Calculated properties

According to HSE06 hybrid DFT, TaNi2In (Fm-3m) has an energy of formation of -0.23 eV/atom.